{"formula": "the gas-phase reaction Mo(PhMe)2 → Mo(cyclo[C(CH2)CHCHCHCHCH])(PhMe) + H", "xc": "a collision-limit estimate on ωB97M-V//PBE0-D3(BJ) with Lindemann falloff", "remark": "not checked against measurements", "common logarithm of an upper bound to k in s⁻¹ at 300 °C, N2 bath gas at 100 Pa": -15.4}
{"formula": "gas-phase reaction Ru(CH2CHCHCH2)(CO)3 → Ru(CO)3 + CH2CHCHCH2", "xc": "a collision-limit estimate on ωB97M(2)//PBE0-D3(BJ) with Lindemann falloff", "remark": "not checked against measurements", "common logarithm of an upper bound to k in s⁻¹ at 300 °C, N2 bath gas at 100 Pa": -7.1}
{"formula": "the gas-phase reaction Cu(acac)2 → Cu(acac) + acac", "case": "acac: acetylacetonate", "xc": "a collision-limit estimate on ωB97M(2)//PBE0-D3(BJ) with Lindemann falloff", "remark": "not checked against measurements", "common logarithm of an upper bound to k in s⁻¹ at 300 °C, N2 bath gas at 100 Pa": -4.3}
{"formula": "gas-phase reaction CH3N(CH3)CH2C(CH3)O → CH3C(CH2)O + N(CH3)2", "xc": "a collision-limit estimate on r2SCAN-D4//PBE0-D3(BJ) with Lindemann falloff", "remark": "not checked against measurements", "common logarithm of an upper bound to k in s⁻¹ at 300 °C, N2 bath gas at 100 Pa": -3.5}
{"formula": "gas-phase reaction CoH(PF3)4 → CoH(PF3)3 + PF3", "xc": "a collision-limit estimate on CCSD(T)//PBE0-D3(BJ) with Lindemann falloff", "remark": "not checked against measurements", "common logarithm of an upper bound to k in s⁻¹ at 300 °C, N2 bath gas at 100 Pa": 1.9}
{"formula": "the gas-phase reaction Al(dmap)(CH3)2 → Al(CH3NCH2CH(CH3)O)(CH3)2 + CH3", "case": "dmap: 1-dimethylamino-2-propoxide", "xc": "a collision-limit estimate on ωB97M-V//PBE0-D3(BJ) with Lindemann falloff", "remark": "not checked against measurements", "common logarithm of an upper bound to k in s⁻¹ at 300 °C, N2 bath gas at 100 Pa": -10.3}
{"formula": "gas-phase reaction AlH2(hfac) → AlH2 + hfac", "case": "hfac: hexafluoroacetylacetonate", "xc": "a collision-limit estimate on ωB97M-V//PBE0-D3(BJ) with Lindemann falloff", "remark": "not checked against measurements", "common logarithm of an upper bound to k in s⁻¹ at 300 °C, N2 bath gas at 100 Pa": -32.6}
{"formula": "gas-phase reaction SiCl3OCH(CH2N(CH3)2)(CH3) → CH3N(CH2)CH3 + SiCl3OCHCH3", "xc": "a collision-limit estimate on PBE0-D3(BJ) with Lindemann falloff", "remark": "not checked against measurements", "common logarithm of an upper bound to k in s⁻¹ at 300 °C, N2 bath gas at 100 Pa": -7.4}
{"formula": "gas-phase reaction SiH2(CH3)2 → SiH(CH3)2 + H", "xc": "a collision-limit estimate on CCSD(T)//PBE0-D3(BJ) with Lindemann falloff", "remark": "not checked against measurements", "common logarithm of an upper bound to k in s⁻¹ at 300 °C, N2 bath gas at 100 Pa": -18.5}
{"formula": "gas-phase reaction SiI2(CH3)2 → SiI2CH3 + CH3", "xc": "a collision-limit estimate on PBE0-D3(BJ) with Lindemann falloff", "remark": "not checked against measurements", "common logarithm of an upper bound to k in s⁻¹ at 300 °C, N2 bath gas at 100 Pa": -13.5}
{"formula": "the gas-phase reaction MoOBr3 → MoOBr2 + Br", "xc": "a collision-limit estimate on ωB97M-V//PBE0-D3(BJ) with Lindemann falloff", "remark": "not checked against measurements", "common logarithm of an upper bound to k in s⁻¹ at 300 °C, N2 bath gas at 100 Pa": -7.2}
{"formula": "gas-phase reaction Al(C2H5)Cl2 → Al(CH2)Cl2 + CH3", "xc": "a collision-limit estimate on ωB97M(2)//PBE0-D3(BJ) with Lindemann falloff", "remark": "not checked against measurements", "common logarithm of an upper bound to k in s⁻¹ at 300 °C, N2 bath gas at 100 Pa": -13.7}
{"formula": "the gas-phase reaction Al(iPr-amd)I2 → AlI2 + iPr-amd", "case": "iPr-amd: N,N'-diisopropylacetamidinate", "xc": "a collision-limit estimate on CCSD(T)//PBE0-D3(BJ) with Lindemann falloff", "remark": "not checked against measurements", "common logarithm of an upper bound to k in s⁻¹ at 300 °C, N2 bath gas at 100 Pa": -26.3}
{"formula": "gas-phase reaction Al(N(CH3)2)2F → Al(N(CH3)2)2 + F", "xc": "a collision-limit estimate on ωB97M-V//PBE0-D3(BJ) with Lindemann falloff", "remark": "not checked against measurements", "common logarithm of an upper bound to k in s⁻¹ at 300 °C, N2 bath gas at 100 Pa": -44.0}
{"formula": "gas-phase reaction AlH2(Me-amd) → AlH2(CH3) + CH3NCNCH3", "case": "Me-amd: N,N'-dimethylacetamidinate", "xc": "transition-state theory on r2SCAN-D4//PBE0-D3(BJ) with Lindemann falloff", "remark": "the same calculation in ωB97M-V missed its lab check on main-group rates; the saddle lies below the separated products; a bond opens before this saddle, over an unknown barrier", "common logarithm of an upper bound to k in s⁻¹ at 300 °C, N2 bath gas at 100 Pa": -7.8}
{"formula": "gas-phase reaction Al(N(CH3)2)Cl2 → Al(N(CH3)2)Cl + Cl", "xc": "a collision-limit estimate on ωB97M-V//PBE0-D3(BJ) with Lindemann falloff", "remark": "not checked against measurements", "common logarithm of an upper bound to k in s⁻¹ at 300 °C, N2 bath gas at 100 Pa": -28.8}
{"formula": "gas-phase reaction CHF3 → CF3 + H", "xc": "a collision-limit estimate on r2SCAN-D4//PBE0-D3(BJ) with Lindemann falloff", "remark": "not checked against measurements", "common logarithm of an upper bound to k in s⁻¹ at 300 °C, N2 bath gas at 100 Pa": -23.7}
{"formula": "gas-phase reaction Ru(acac)2(CO)2 → Ru(acac)(CO)2 + acac", "case": "acac: acetylacetonate", "xc": "a collision-limit estimate on ωB97M-V//PBE0-D3(BJ) with Lindemann falloff", "remark": "not checked against measurements", "common logarithm of an upper bound to k in s⁻¹ at 300 °C, N2 bath gas at 100 Pa": -6.4}
{"formula": "gas-phase reaction Al(EtCp) → AlH + cyclo[C(CHCH3)CHCHCHCH]", "xc": "transition-state theory on ωB97M-V//PBE0-D3(BJ) with Lindemann falloff", "remark": "this method missed its lab check on main-group rates; the saddle lies below the separated products", "common logarithm of an upper bound to k in s⁻¹ at 300 °C, N2 bath gas at 100 Pa": -8.8}
{"formula": "gas-phase reaction cyclo[C(CH3)CH2CH2CH2CH] → cyclo[C(CH3)CHCH2CH2CH] + H", "xc": "a collision-limit estimate on CCSD(T)//PBE0-D3(BJ) with Lindemann falloff", "remark": "not checked against measurements", "common logarithm of an upper bound to k in s⁻¹ at 300 °C, N2 bath gas at 100 Pa": -15.4}
{"formula": "gas-phase reaction MoOBr → MoO + Br", "xc": "a collision-limit estimate on ωB97M-V//PBE0-D3(BJ) with Lindemann falloff", "remark": "not checked against measurements", "common logarithm of an upper bound to k in s⁻¹ at 300 °C, N2 bath gas at 100 Pa": -26.0}
{"formula": "gas-phase reaction Al(N(CH3)2)2(EtCp) → Al(cyclo[C(CH2)CHCHCHCH])(N(CH3)2)2 + CH3", "xc": "a collision-limit estimate on PBE0-D3(BJ) with Lindemann falloff", "remark": "not checked against measurements", "common logarithm of an upper bound to k in s⁻¹ at 300 °C, N2 bath gas at 100 Pa": -8.7}
{"formula": "gas-phase reaction Mo(CH2CHCHCH2)3 → Mo(CH2CHCHCH2)2 + CH2CHCHCH2", "xc": "a collision-limit estimate on PBE0-D3(BJ) with Lindemann falloff", "remark": "not checked against measurements; a ground state's spin is unsure; the products need a change of spin", "common logarithm of an upper bound to k in s⁻¹ at 300 °C, N2 bath gas at 100 Pa": 5.9}
{"formula": "gas-phase reaction Al(iPr-amd)Cl2 → Al(CH3)Cl2 + CH3CH(CH3)NC(CH3)NCHCH3", "case": "iPr-amd: N,N'-diisopropylacetamidinate", "xc": "transition-state theory on CCSD(T)//PBE0-D3(BJ) with Lindemann falloff", "remark": "the same calculation in ωB97M-V missed its lab check on main-group rates; the saddle lies below the separated products; a bond opens before this saddle, over an unknown barrier", "common logarithm of an upper bound to k in s⁻¹ at 300 °C, N2 bath gas at 100 Pa": -11.4}
{"formula": "gas-phase reaction Rh(EtCp)(chd) → Rh(chd) + EtCp", "case": "chd: 1,3-cyclohexadiene", "xc": "a collision-limit estimate on PBE0-D3(BJ) with Lindemann falloff", "remark": "not checked against measurements; a structure keeps a stray imaginary mode", "common logarithm of an upper bound to k in s⁻¹ at 300 °C, N2 bath gas at 100 Pa": -18.1}
{"formula": "gas-phase reaction Ru(cymene)(chd) → Ru(chd) + cymene", "case": "chd: 1,3-cyclohexadiene, cymene: p-cymene", "xc": "a collision-limit estimate on PBE0-D3(BJ) with Lindemann falloff", "remark": "not checked against measurements", "common logarithm of an upper bound to k in s⁻¹ at 300 °C, N2 bath gas at 100 Pa": -7.5}
{"formula": "the gas-phase reaction Si3H8 → Si2H6 + SiH2", "xc": "transition-state theory on r2SCAN-D4//ωB97M-V with Lindemann falloff", "remark": "the same calculation in ωB97M-V missed its lab check on main-group rates; the saddle lies below the separated products", "common logarithm of an upper bound to k in s⁻¹ at 300 °C, N2 bath gas at 100 Pa": -5.9}
{"formula": "gas-phase reaction cyclo[CH2CH2CH2CH2CH2] → cyclo[CH2CH2CH2CH2CH] + H", "xc": "a collision-limit estimate on ωB97M-V//PBE0-D3(BJ) with Lindemann falloff", "remark": "not checked against measurements", "common logarithm of an upper bound to k in s⁻¹ at 300 °C, N2 bath gas at 100 Pa": -18.5}
{"formula": "gas-phase reaction AlH(CH3)2 → Al(CH3)2 + H", "xc": "a collision-limit estimate on CCSD(T)//PBE0-D3(BJ) with Lindemann falloff", "remark": "not checked against measurements", "common logarithm of an upper bound to k in s⁻¹ at 300 °C, N2 bath gas at 100 Pa": -16.3}
{"formula": "gas-phase reaction MoOF4 → MoF4 + O", "xc": "a collision-limit estimate on CCSD(T)//PBE0-D3(BJ) with Lindemann falloff", "remark": "not checked against measurements", "common logarithm of an upper bound to k in s⁻¹ at 300 °C, N2 bath gas at 100 Pa": -33.7}
{"formula": "gas-phase reaction SiF2(CH3)2 → SiF2CH3 + CH3", "xc": "a collision-limit estimate on CCSD(T)//PBE0-D3(BJ) with Lindemann falloff", "remark": "not checked against measurements", "common logarithm of an upper bound to k in s⁻¹ at 300 °C, N2 bath gas at 100 Pa": -18.4}
{"formula": "gas-phase reaction Al(CH3CH(CH2)CH3)I2 → AlI2 + CH3CH(CH2)CH3", "xc": "a collision-limit estimate on CCSD(T)//PBE0-D3(BJ) with Lindemann falloff", "remark": "not checked against measurements", "common logarithm of an upper bound to k in s⁻¹ at 300 °C, N2 bath gas at 100 Pa": -9.6}